Relaxed structures from a DFT study of C on N's site next to Hf on Al's site in AlN (P63mc)

They can include metastable forms and reference structures, such as a clean host or a free molecule. Learned potentials proposed many of the starting structures, and made any amorphous part.

A periodic cell (Al149CHfN149, charge +1, net moment 1 μB), relaxed in r2SCAN:
300
Lattice="15.5355 0 0 -7.7677 13.4541 0 0 0 14.9367" pbc="T T T"
Al -0.004 1.791 -0.001
Al 9.322 1.791 -0.001
Al 12.427 1.794 -0.001
Al -1.558 4.484 -0.001
Al 10.877 4.484 -0.001
Al 3.105 12.561 -0.001
Al 6.214 12.561 -0.001
N -0.002 1.793 1.901
N 3.096 1.761 1.894
N 6.222 1.761 1.894
N 9.32 1.793 1.901
N 12.427 1.794 1.9
N 4.659 4.351 1.871
N -1.556 4.485 1.901
N 1.555 4.487 1.904
N 7.763 4.487 1.904
N 10.875 4.485 1.901
N -3.108 7.18 1.896
N -0.035 7.184 1.894
N 2.99 7.243 1.871
N 6.329 7.243 1.871
N 9.354 7.184 1.894
N -4.656 9.87 1.898
N -1.561 9.87 1.898
N 1.528 9.891 1.894
N 4.659 9.863 1.904
N 7.791 9.891 1.894
N -6.212 12.555 1.896
N -3.108 12.55 1.898
N -0.005 12.555 1.896
N 3.105 12.558 1.901
N 6.214 12.558 1.901
Al 1.542 0.882 2.491
Al 4.659 0.88 2.489
Al 7.776 0.882 2.491
Al 10.876 0.899 2.491
Al 13.978 0.899 2.491
Al 3.067 3.523 2.496
Al 6.251 3.523 2.496
Al -0.011 3.582 2.492
Al 9.33 3.582 2.492
Al 12.427 3.585 2.491
Al -1.573 6.278 2.491
Al 1.476 6.278 2.495
Hf 4.659 6.279 2.499
Al 7.842 6.278 2.495
Al 10.892 6.278 2.491
Al -3.108 8.971 2.489
Al -0.016 8.978 2.489
Al 3.068 9.036 2.495
Al 6.25 9.035 2.495
Al 9.335 8.978 2.489
Al -4.661 11.66 2.489
Al -1.556 11.66 2.489
Al 1.544 11.677 2.491
Al 4.659 11.672 2.492
Al 7.775 11.677 2.491
N 1.544 0.888 4.39
N 4.659 0.89 4.391
N 7.774 0.888 4.39
N 10.875 0.898 4.39
N 13.979 0.898 4.39
N 3.087 3.549 4.389
N 6.232 3.549 4.389
N -0.003 3.587 4.391
N 9.322 3.587 4.391
N 12.427 3.586 4.39
N -1.567 6.276 4.39
N 1.509 6.282 4.389
N 7.81 6.282 4.389
N 10.886 6.276 4.39
N -3.108 8.969 4.39
N -0.008 8.973 4.391
N 3.081 9.006 4.389
N 6.237 9.006 4.389
N 9.326 8.973 4.391
N -4.662 11.661 4.39
N -1.555 11.661 4.39
N 1.548 11.672 4.39
N 4.659 11.663 4.391
N 7.77 11.672 4.39
C 4.659 6.279 4.584
Al -0.005 1.792 4.982
Al 3.094 1.762 4.988
Al 6.224 1.762 4.988
Al 9.323 1.792 4.982
Al 12.427 1.794 4.981
Al 4.659 4.357 5.015
Al -1.559 4.483 4.982
Al 1.546 4.481 4.985
Al 7.773 4.481 4.985
Al 10.877 4.483 4.982
Al -3.108 7.178 4.985
Al -0.035 7.182 4.988
Al 2.995 7.24 5.015
Al 6.324 7.24 5.015
Al 9.353 7.182 4.988
Al -4.656 9.87 4.982
Al -1.561 9.87 4.982
Al 1.53 9.892 4.988
Al 4.659 9.874 4.985
Al 7.788 9.892 4.988
Al -6.214 12.556 4.985
Al -3.108 12.55 4.982
Al -0.003 12.556 4.985
Al 3.105 12.561 4.982
Al 6.213 12.561 4.982
N -0.001 1.793 6.881
N 3.104 1.789 6.885
N 6.214 1.789 6.885
N 9.32 1.793 6.881
N 12.427 1.794 6.88
N -1.555 4.485 6.881
N 1.553 4.485 6.884
N 4.659 4.465 6.902
N 7.765 4.485 6.884
N 10.874 4.485 6.881
N -3.108 7.177 6.883
N -0.006 7.177 6.885
N 3.089 7.185 6.902
N 6.23 7.185 6.902
N 9.325 7.177 6.885
N -4.661 9.867 6.881
N -1.556 9.867 6.881
N 1.549 9.87 6.885
N 4.659 9.865 6.884
N 7.77 9.87 6.885
N -6.214 12.557 6.883
N -3.108 12.556 6.881
N -0.002 12.557 6.883
N 3.105 12.558 6.881
N 6.213 12.558 6.881
Al 1.548 0.894 7.475
Al 4.659 0.892 7.475
Al 7.77 0.894 7.475
Al 10.875 0.898 7.471
Al 13.979 0.898 7.471
Al -0.006 3.585 7.471
Al 3.093 3.577 7.487
Al 6.225 3.577 7.487
Al 9.324 3.585 7.471
Al 12.427 3.587 7.471
Al -1.56 6.277 7.475
Al 1.537 6.273 7.487
Al 4.659 6.279 7.458
Al 7.782 6.273 7.487
Al 10.878 6.277 7.475
Al -3.108 8.97 7.473
Al -0.006 8.972 7.475
Al 3.103 8.986 7.487
Al 6.216 8.986 7.487
Al 9.324 8.972 7.475
Al -4.661 11.66 7.473
Al -1.556 11.66 7.473
Al 1.551 11.665 7.475
Al 4.659 11.665 7.471
Al 7.767 11.665 7.475
N 1.551 0.897 9.372
N 4.659 0.896 9.372
N 7.767 0.897 9.372
N 10.874 0.897 9.369
N 13.98 0.897 9.369
N -0.002 3.588 9.369
N 3.105 3.588 9.382
N 6.213 3.588 9.382
N 9.321 3.588 9.369
N 12.427 3.587 9.369
N -1.555 6.278 9.372
N 1.552 6.279 9.382
N 4.659 6.279 9.367
N 7.767 6.279 9.382
N 10.874 6.278 9.372
N -3.108 8.97 9.37
N -0.002 8.97 9.372
N 3.105 8.97 9.382
N 6.213 8.97 9.382
N 9.321 8.97 9.372
N -4.662 11.66 9.37
N -1.555 11.66 9.37
N 1.553 11.661 9.372
N 4.659 11.661 9.369
N 7.766 11.661 9.372
Al -0.003 1.793 9.96
Al 3.105 1.789 9.962
Al 6.213 1.789 9.962
Al 9.322 1.793 9.96
Al 12.427 1.794 9.959
Al -1.556 4.484 9.96
Al 1.547 4.482 9.964
Al 4.659 4.487 9.967
Al 7.771 4.482 9.964
Al 10.875 4.484 9.96
Al -3.108 7.177 9.96
Al -0.006 7.178 9.962
Al 3.108 7.175 9.967
Al 6.211 7.174 9.967
Al 9.325 7.178 9.962
Al -4.66 9.868 9.96
Al -1.557 9.868 9.96
Al 1.548 9.87 9.962
Al 4.659 9.872 9.964
Al 7.771 9.87 9.962
Al -6.215 12.557 9.96
Al -3.108 12.555 9.96
Al -0.002 12.557 9.96
Al 3.106 12.559 9.96
Al 6.212 12.559 9.96
N -0.002 1.794 11.859
N 3.106 1.791 11.86
N 6.213 1.791 11.86
N 9.321 1.794 11.859
N 12.427 1.794 11.859
N -1.556 4.484 11.859
N 1.549 4.483 11.861
N 4.659 4.489 11.878
N 7.77 4.483 11.861
N 10.874 4.484 11.859
N -3.108 7.177 11.858
N -0.004 7.177 11.86
N 3.109 7.174 11.878
N 6.209 7.174 11.878
N 9.323 7.177 11.86
N -4.661 9.867 11.858
N -1.556 9.867 11.858
N 1.549 9.868 11.86
N 4.659 9.871 11.861
N 7.769 9.868 11.86
N -6.215 12.557 11.858
N -3.108 12.556 11.858
N -0.002 12.557 11.858
N 3.106 12.558 11.859
N 6.212 12.558 11.859
Al 1.549 0.895 12.445
Al 4.659 0.893 12.446
Al 7.769 0.895 12.445
Al 10.875 0.898 12.448
Al 13.979 0.898 12.448
Al -0.006 3.585 12.449
Al 3.098 3.581 12.441
Al 6.221 3.581 12.441
Al 9.325 3.585 12.449
Al 12.427 3.587 12.448
Al -1.559 6.277 12.445
Al 1.542 6.275 12.441
Al 7.777 6.275 12.441
Al 10.877 6.277 12.445
Al -3.108 8.97 12.446
Al -0.005 8.972 12.446
Al 3.104 8.98 12.441
Al 6.215 8.98 12.441
Al 9.324 8.972 12.446
Al -4.662 11.66 12.446
Al -1.555 11.66 12.446
Al 1.552 11.664 12.445
Al 4.659 11.666 12.449
Al 7.767 11.664 12.445
Al 4.659 6.279 12.467
N 1.547 0.894 14.344
N 4.659 0.894 14.346
N 7.771 0.894 14.344
N 10.875 0.898 14.348
N 13.979 0.898 14.348
N 3.095 3.578 14.343
N 6.224 3.578 14.343
N 12.427 3.587 14.348
N -1.56 6.276 14.344
N 1.538 6.275 14.343
N 7.781 6.275 14.343
N 10.878 6.276 14.344
N -3.108 8.969 14.346
N -0.004 8.971 14.346
N 3.102 8.984 14.342
N 6.216 8.984 14.342
N 9.322 8.971 14.346
N -4.662 11.66 14.346
N -1.555 11.66 14.346
N 1.552 11.666 14.344
N 7.766 11.666 14.344
N -0.004 3.586 14.35
N 9.323 3.586 14.35
N 4.659 6.279 14.419
N 4.659 11.663 14.35
Al 3.101 1.778 14.93
Al 6.218 1.778 14.93
Al 4.659 4.438 14.896
Al 1.545 4.481 14.932
Al 7.773 4.481 14.932
Al -3.108 7.177 14.933
Al -0.018 7.179 14.93
Al 3.065 7.199 14.896
Al 6.254 7.199 14.896
Al 9.336 7.179 14.93
Al -4.658 9.869 14.935
Al -1.559 9.869 14.935
Al 1.541 9.879 14.93
Al 4.659 9.875 14.932
Al 7.778 9.879 14.93
Al -6.214 12.557 14.933
Al -3.108 12.553 14.935
Al -0.002 12.557 14.933

A periodic cell (Al149CHfN149), relaxed in r2SCAN:
300
Lattice="15.5355 0 0 -7.7677 13.4541 0 0 0 14.9367" pbc="T T T"
Al -0.003 1.792 0.001
Al 9.321 1.792 0.001
Al 12.427 1.794 0.001
Al -1.557 4.485 0.001
Al 10.876 4.485 0.001
Al -3.108 7.176 -0.001
Al -4.66 9.868 0
Al -1.557 9.868 0
Al -6.215 12.557 -0.001
Al -3.108 12.555 0
Al -0.002 12.557 -0.001
Al 3.105 12.559 0.001
Al 6.214 12.559 0.001
N 4.659 4.312 1.839
N 2.956 7.262 1.839
N 6.363 7.262 1.839
N -0.002 1.793 1.902
N 3.093 1.759 1.894
N 6.225 1.759 1.894
N 9.321 1.793 1.902
N 12.427 1.794 1.901
N -1.556 4.485 1.902
N 1.558 4.488 1.901
N 7.76 4.488 1.901
N 10.875 4.485 1.902
N -3.108 7.179 1.897
N -0.038 7.182 1.894
N 9.357 7.182 1.894
N -4.656 9.87 1.899
N -1.561 9.87 1.899
N 1.528 9.895 1.894
N 4.659 9.86 1.901
N 7.791 9.895 1.894
N -6.213 12.556 1.897
N -3.108 12.551 1.899
N -0.004 12.556 1.897
N 3.105 12.558 1.902
N 6.213 12.558 1.902
Hf 4.659 6.279 2.399
Al 1.544 0.884 2.494
Al 4.659 0.884 2.49
Al 7.775 0.884 2.494
Al 10.875 0.898 2.492
Al 13.979 0.898 2.493
Al 3.079 3.528 2.504
Al 6.24 3.528 2.504
Al -0.005 3.586 2.494
Al 9.323 3.586 2.494
Al 12.427 3.586 2.492
Al -1.571 6.278 2.494
Al 1.487 6.285 2.504
Al 7.832 6.285 2.504
Al 10.889 6.278 2.494
Al -3.108 8.971 2.49
Al -0.013 8.976 2.49
Al 3.068 9.023 2.504
Al 6.251 9.023 2.504
Al 9.331 8.976 2.49
Al -4.661 11.66 2.49
Al -1.556 11.66 2.49
Al 1.545 11.674 2.494
Al 4.659 11.664 2.494
Al 7.774 11.674 2.494
N 1.546 0.888 4.393
N 4.659 0.889 4.392
N 7.772 0.888 4.393
N 10.875 0.898 4.391
N 13.98 0.898 4.391
N -0.002 3.587 4.392
N 3.09 3.551 4.395
N 6.228 3.551 4.395
N 9.321 3.587 4.392
N 12.427 3.587 4.391
N -1.565 6.278 4.393
N 1.513 6.284 4.395
C 4.659 6.279 4.431
N 7.806 6.284 4.395
N 10.884 6.278 4.393
N -3.108 8.97 4.391
N -0.009 8.974 4.392
N 3.082 9.001 4.395
N 6.237 9.001 4.395
N 9.327 8.974 4.392
N -4.662 11.66 4.391
N -1.555 11.66 4.391
N 1.548 11.67 4.393
N 4.659 11.662 4.392
N 7.771 11.67 4.393
Al -0.002 1.793 4.981
Al 3.1 1.775 4.99
Al 6.218 1.775 4.99
Al 9.32 1.793 4.981
Al 12.427 1.794 4.981
Al 4.659 4.447 5.001
Al -1.556 4.485 4.981
Al 1.556 4.487 4.984
Al 7.763 4.487 4.984
Al 10.874 4.485 4.981
Al -3.108 7.178 4.986
Al -0.021 7.181 4.99
Al 3.073 7.195 5.001
Al 6.246 7.195 5.001
Al 9.339 7.181 4.99
Al -4.658 9.869 4.982
Al -1.559 9.869 4.982
Al 1.538 9.881 4.99
Al 4.659 9.862 4.984
Al 7.78 9.881 4.99
Al -6.214 12.556 4.986
Al -3.108 12.553 4.982
Al -0.003 12.556 4.986
Al 3.105 12.558 4.981
Al 6.213 12.558 4.981
N -0.002 1.793 6.881
N 3.103 1.785 6.888
N 6.216 1.785 6.888
N 9.321 1.793 6.881
N 12.427 1.794 6.881
N -1.556 4.485 6.881
N 1.553 4.485 6.886
N 4.659 4.452 6.909
N 7.766 4.485 6.886
N 10.874 4.485 6.881
N -3.108 7.177 6.884
N -0.011 7.178 6.888
N 3.077 7.192 6.909
N 6.241 7.192 6.909
N 9.329 7.178 6.888
N -4.66 9.868 6.882
N -1.557 9.868 6.882
N 1.545 9.874 6.888
N 4.659 9.866 6.886
N 7.773 9.874 6.888
N -6.214 12.557 6.884
N -3.108 12.555 6.882
N -0.003 12.557 6.884
N 3.105 12.558 6.881
N 6.213 12.558 6.881
Al 4.659 6.279 7.416
Al 1.549 0.894 7.473
Al 4.659 0.893 7.474
Al 7.769 0.894 7.473
Al 10.874 0.898 7.47
Al 13.98 0.897 7.47
Al -0.002 3.588 7.468
Al 3.103 3.58 7.48
Al 6.215 3.58 7.48
Al 9.32 3.588 7.468
Al 12.427 3.587 7.47
Al -1.559 6.278 7.473
Al 1.544 6.281 7.48
Al 7.775 6.281 7.48
Al 10.877 6.278 7.473
Al -3.108 8.97 7.472
Al -0.005 8.972 7.474
Al 3.1 8.976 7.48
Al 6.219 8.976 7.48
Al 9.323 8.972 7.474
Al -4.661 11.66 7.472
Al -1.556 11.66 7.472
Al 1.551 11.664 7.473
Al 4.659 11.661 7.468
Al 7.767 11.664 7.473
N 1.55 0.896 9.372
N 4.659 0.894 9.372
N 7.769 0.896 9.372
N 10.874 0.898 9.37
N 13.98 0.898 9.37
N -0.005 3.586 9.368
N 3.102 3.584 9.381
N 6.217 3.584 9.381
N 9.323 3.586 9.368
N 12.427 3.587 9.37
N -1.557 6.277 9.372
N 1.547 6.277 9.381
N 4.659 6.279 9.352
N 7.772 6.277 9.381
N 10.876 6.277 9.372
N -3.108 8.97 9.371
N -0.004 8.971 9.372
N 3.104 8.975 9.381
N 6.214 8.975 9.381
N 9.322 8.971 9.372
N -4.662 11.66 9.371
N -1.555 11.66 9.371
N 1.552 11.663 9.372
N 4.659 11.664 9.368
N 7.766 11.663 9.372
Al 4.659 4.491 9.949
Al 3.111 7.173 9.949
Al 6.208 7.173 9.949
Al -0.003 1.794 9.958
Al 3.105 1.789 9.958
Al 6.214 1.79 9.958
Al 9.322 1.794 9.958
Al 12.427 1.794 9.959
Al -1.556 4.483 9.958
Al 1.547 4.482 9.957
Al 7.771 4.482 9.957
Al 10.875 4.483 9.958
Al -3.108 7.176 9.959
Al -0.006 7.177 9.958
Al 9.324 7.177 9.958
Al -4.661 9.867 9.96
Al -1.556 9.867 9.96
Al 1.549 9.87 9.958
Al 4.659 9.872 9.957
Al 7.77 9.87 9.958
Al -6.215 12.557 9.959
Al -3.108 12.556 9.96
Al -0.002 12.557 9.959
Al 3.106 12.559 9.958
Al 6.212 12.559 9.958
N -0.003 1.794 11.858
N 3.105 1.788 11.856
N 6.213 1.788 11.856
N 9.321 1.794 11.858
N 12.427 1.794 11.859
N -1.556 4.484 11.858
N 1.546 4.481 11.854
N 4.659 4.488 11.866
N 7.773 4.481 11.854
N 10.875 4.484 11.858
N -3.108 7.177 11.858
N -0.007 7.179 11.856
N 3.108 7.174 11.866
N 6.21 7.174 11.866
N 9.326 7.179 11.856
N -4.66 9.867 11.859
N -1.557 9.867 11.859
N 1.547 9.87 11.856
N 4.659 9.874 11.854
N 7.772 9.87 11.856
N -6.215 12.557 11.858
N -3.108 12.555 11.859
N -0.002 12.557 11.858
N 3.106 12.559 11.858
N 6.213 12.559 11.858
Al 1.55 0.895 12.445
Al 4.659 0.894 12.445
Al 7.769 0.895 12.445
Al 10.874 0.898 12.448
Al 13.98 0.897 12.448
Al -0.005 3.586 12.448
Al 3.097 3.581 12.43
Al 6.221 3.581 12.43
Al 9.324 3.586 12.448
Al 12.427 3.587 12.448
Al -1.558 6.278 12.445
Al 1.542 6.275 12.43
Al 7.776 6.275 12.43
Al 10.876 6.278 12.445
Al -3.108 8.97 12.447
Al -0.004 8.971 12.445
Al 3.104 8.98 12.43
Al 6.214 8.98 12.43
Al 9.322 8.971 12.445
Al -4.662 11.66 12.447
Al -1.555 11.66 12.447
Al 1.552 11.663 12.445
Al 4.659 11.665 12.448
Al 7.767 11.663 12.445
Al 4.659 6.279 12.456
N 1.547 0.894 14.343
N 4.659 0.895 14.346
N 7.771 0.894 14.343
N 10.875 0.898 14.348
N 13.979 0.898 14.348
N -0.005 3.586 14.349
N 3.09 3.574 14.327
N 6.228 3.574 14.327
N 9.323 3.586 14.349
N 12.427 3.587 14.348
N -1.56 6.276 14.343
N 1.533 6.272 14.327
N 7.786 6.272 14.327
N 10.879 6.276 14.343
N -3.108 8.969 14.347
N -0.003 8.971 14.346
N 3.102 8.99 14.327
N 6.217 8.99 14.327
N 9.322 8.971 14.346
N -4.662 11.661 14.347
N -1.555 11.661 14.347
N 1.552 11.666 14.343
N 4.659 11.664 14.349
N 7.767 11.666 14.343
N 4.659 6.279 14.402
Al 3.1 1.782 14.932
Al 6.219 1.782 14.932
Al 4.659 4.429 14.883
Al 1.549 4.483 14.931
Al 7.77 4.483 14.931
Al -0.015 7.177 14.932
Al 3.057 7.204 14.883
Al 6.262 7.204 14.883
Al 9.333 7.177 14.932
Al 1.544 9.878 14.932
Al 4.659 9.871 14.931
Al 7.774 9.878 14.932

A periodic cell (Al149CHfN149, charge -1, net moment 1 μB), relaxed in r2SCAN:
300
Lattice="15.5355 0 0 -7.7677 13.4541 0 0 0 14.9367" pbc="T T T"
Al -0.004 1.794 0
Al 3.101 1.804 0.018
Al 9.321 1.793 0.001
Al 12.428 1.794 0.001
Al -1.556 4.482 0
Al 10.876 4.485 0.002
Al -3.102 7.174 0.004
Al 0.005 7.166 0.018
Al 9.328 7.176 0
Al -4.659 9.868 0.004
Al -1.551 9.864 0.006
Al 7.771 9.873 0
Al -6.213 12.563 0.004
Al -3.109 12.561 0.006
Al 0 12.557 0.001
Al 3.106 12.558 0.001
Al 6.214 12.559 0.002
N 4.726 4.273 1.791
N 1.48 4.443 1.842
N 6.335 7.246 1.845
N 2.956 7.338 1.791
N 6.238 1.748 1.894
N -0.015 1.779 1.899
N 3.093 1.806 1.913
N 9.324 1.792 1.902
N 12.425 1.792 1.901
N -1.574 4.48 1.899
N 7.779 4.485 1.899
N 10.875 4.484 1.902
N -3.099 7.176 1.901
N 0.003 7.158 1.913
N 9.355 7.181 1.897
N -4.654 9.871 1.902
N -1.553 9.865 1.903
N 1.525 9.91 1.894
N 4.666 9.876 1.899
N 7.789 9.894 1.897
N -6.21 12.565 1.901
N -3.109 12.559 1.903
N -0.003 12.556 1.898
N 3.106 12.561 1.902
N 6.214 12.558 1.902
Al 1.554 0.907 2.493
Al 4.65 0.909 2.489
Al 7.777 0.881 2.495
Al 10.876 0.898 2.493
Al 13.977 0.894 2.493
Al 6.258 3.523 2.495
Al -0.025 3.574 2.483
Al 9.327 3.588 2.494
Al 12.422 3.586 2.493
Al 3.082 3.66 2.517
Al 1.603 6.221 2.517
Hf 4.558 6.22 2.455
Al -1.545 6.274 2.493
Al 7.807 6.288 2.496
Al 10.891 6.279 2.493
Al -3.103 8.968 2.491
Al 0.005 8.955 2.489
Al 3.072 9.04 2.495
Al 6.242 9 2.496
Al 9.329 8.974 2.489
Al -4.66 11.665 2.491
Al -1.555 11.66 2.489
Al 1.544 11.677 2.495
Al 4.663 11.666 2.494
Al 7.776 11.675 2.493
N 1.544 0.886 4.395
N 4.662 0.887 4.394
N 7.775 0.887 4.395
N 10.875 0.897 4.392
N 13.978 0.896 4.393
N 3.087 3.539 4.427
N -0.005 3.585 4.389
N 6.231 3.55 4.393
N 9.323 3.586 4.394
N 12.425 3.585 4.393
N -1.569 6.277 4.395
N 1.501 6.286 4.427
N 7.811 6.284 4.393
N 10.886 6.278 4.392
N -3.108 8.97 4.392
N -0.009 8.976 4.394
N 3.082 9.003 4.393
N 6.24 9.005 4.393
N 9.329 8.975 4.392
N -4.661 11.66 4.392
N -1.554 11.66 4.391
N 1.548 11.672 4.395
N 4.66 11.663 4.394
N 7.772 11.671 4.392
C 4.673 6.286 4.499
Al 0 1.795 4.978
Al 3.099 1.772 4.988
Al 6.218 1.777 4.987
Al 9.321 1.794 4.981
Al 12.427 1.794 4.981
Al 4.651 4.445 5.009
Al -1.553 4.485 4.978
Al 1.56 4.489 4.986
Al 7.76 4.489 4.98
Al 10.874 4.486 4.98
Al -3.107 7.176 4.982
Al -0.023 7.181 4.988
Al 3.068 7.188 5.009
Al 6.256 7.2 5.006
Al 9.34 7.179 4.985
Al -4.657 9.869 4.981
Al -1.556 9.869 4.979
Al 1.54 9.879 4.987
Al 4.66 9.858 4.98
Al 7.78 9.882 4.985
Al -6.214 12.557 4.982
Al -3.107 12.554 4.979
Al -0.003 12.556 4.985
Al 3.106 12.557 4.981
Al 6.214 12.557 4.98
N -0.003 1.791 6.881
N 3.103 1.775 6.893
N 6.218 1.782 6.888
N 9.322 1.793 6.881
N 12.427 1.793 6.881
N 4.662 4.442 6.922
N -1.558 4.484 6.881
N 1.549 4.483 6.894
N 7.768 4.486 6.885
N 10.875 4.485 6.881
N -3.11 7.178 6.883
N -0.019 7.182 6.893
N 3.071 7.199 6.922
N 6.256 7.2 6.919
N 9.334 7.179 6.886
N -4.658 9.868 6.883
N -1.558 9.869 6.881
N 1.544 9.876 6.888
N 4.661 9.867 6.885
N 7.777 9.876 6.886
N -6.214 12.554 6.883
N -3.107 12.552 6.881
N -0.003 12.556 6.885
N 3.106 12.559 6.881
N 6.215 12.558 6.881
Al 4.663 6.28 7.387
Al 1.55 0.892 7.471
Al 4.66 0.891 7.472
Al 7.77 0.894 7.471
Al 10.875 0.897 7.469
Al 13.98 0.897 7.467
Al -0.003 3.587 7.467
Al 3.102 3.575 7.474
Al 6.218 3.578 7.48
Al 9.321 3.588 7.466
Al 12.427 3.587 7.467
Al -1.56 6.279 7.471
Al 1.539 6.281 7.474
Al 7.78 6.281 7.48
Al 10.878 6.279 7.472
Al -3.107 8.97 7.471
Al -0.006 8.972 7.472
Al 3.1 8.978 7.48
Al 6.222 8.979 7.48
Al 9.324 8.971 7.472
Al -4.66 11.66 7.471
Al -1.556 11.659 7.472
Al 1.551 11.664 7.471
Al 4.66 11.66 7.466
Al 7.769 11.664 7.472
N 4.662 6.28 9.338
N 1.549 0.893 9.37
N 4.661 0.892 9.37
N 7.771 0.894 9.37
N 10.875 0.897 9.369
N 13.979 0.896 9.367
N -0.008 3.583 9.367
N 3.101 3.581 9.377
N 6.222 3.581 9.38
N 9.326 3.585 9.365
N 12.426 3.586 9.367
N -1.56 6.277 9.37
N 1.544 6.277 9.377
N 7.777 6.277 9.379
N 10.877 6.278 9.372
N -3.108 8.97 9.372
N -0.005 8.973 9.37
N 3.105 8.98 9.38
N 6.217 8.979 9.379
N 9.324 8.971 9.372
N -4.661 11.66 9.372
N -1.555 11.66 9.372
N 1.553 11.665 9.37
N 4.66 11.666 9.365
N 7.768 11.663 9.372
Al 1.547 4.482 9.948
Al 4.66 4.492 9.935
Al 3.113 7.172 9.935
Al 6.208 7.172 9.939
Al -0.003 1.791 9.955
Al 3.105 1.789 9.954
Al 6.214 1.788 9.956
Al 9.322 1.794 9.957
Al 12.428 1.794 9.957
Al -1.558 4.485 9.955
Al 7.774 4.483 9.954
Al 10.875 4.484 9.958
Al -3.107 7.176 9.961
Al -0.006 7.177 9.954
Al 9.325 7.177 9.96
Al -4.66 9.867 9.961
Al -1.555 9.867 9.962
Al 1.548 9.87 9.956
Al 4.662 9.873 9.954
Al 7.771 9.869 9.96
Al -6.215 12.557 9.961
Al -3.108 12.556 9.962
Al -0.001 12.557 9.959
Al 3.107 12.559 9.957
Al 6.213 12.558 9.958
N 3.106 1.786 11.849
N 1.544 4.48 11.842
N 4.662 4.487 11.85
N 7.777 4.483 11.847
N -0.008 7.179 11.849
N 3.109 7.176 11.85
N 4.664 9.876 11.847
N -0.002 1.788 11.851
N 6.214 1.783 11.85
N 9.322 1.793 11.856
N 12.427 1.794 11.856
N -1.56 4.486 11.851
N 10.875 4.485 11.857
N -3.107 7.177 11.86
N 6.212 7.175 11.854
N 9.327 7.179 11.857
N -4.659 9.868 11.861
N -1.555 9.867 11.862
N 1.544 9.872 11.85
N 7.773 9.87 11.857
N -6.213 12.557 11.86
N -3.108 12.556 11.862
N -0.002 12.556 11.857
N 3.107 12.559 11.856
N 6.214 12.558 11.857
Al 1.553 0.898 12.449
Al 7.768 0.895 12.445
Al 10.874 0.897 12.448
Al 13.981 0.897 12.447
Al -0.009 3.583 12.434
Al 3.099 3.583 12.422
Al 6.224 3.581 12.418
Al 9.323 3.587 12.448
Al 12.428 3.588 12.447
Al -1.553 6.279 12.449
Al 1.545 6.275 12.422
Al 4.66 6.279 12.447
Al 7.773 6.276 12.432
Al 10.877 6.278 12.448
Al 3.106 8.982 12.418
Al 6.214 8.976 12.432
Al 9.323 8.971 12.449
Al 1.552 11.662 12.445
Al 4.66 11.663 12.448
Al 7.768 11.663 12.448
Al 4.658 0.898 12.45
Al -3.107 8.969 12.451
Al -0.001 8.967 12.45
Al -4.661 11.661 12.451
Al -1.554 11.66 12.451
N 1.551 0.899 14.347
N 7.773 0.893 14.342
N 10.875 0.897 14.347
N 13.978 0.895 14.345
N -0.02 3.577 14.322
N 3.092 3.58 14.309
N 6.241 3.569 14.304
N 9.326 3.585 14.346
N 12.424 3.586 14.345
N -1.553 6.276 14.347
N 1.539 6.27 14.309
N 7.782 6.272 14.327
N 10.88 6.277 14.346
N -3.106 8.969 14.349
N 3.104 9.003 14.304
N 6.215 8.985 14.327
N 9.323 8.971 14.347
N -4.661 11.662 14.349
N 1.552 11.668 14.342
N 4.661 11.666 14.346
N 7.769 11.666 14.346
N 4.657 0.901 14.35
N 4.657 6.277 14.376
N 0.001 8.965 14.35
N -1.555 11.66 14.35
Al 6.22 1.786 14.934
Al 4.672 4.429 14.871
Al 1.535 4.474 14.908
Al 7.769 4.482 14.93
Al 3.064 7.214 14.871
Al 6.246 7.194 14.908
Al 1.55 9.876 14.934
Al 4.659 9.87 14.93
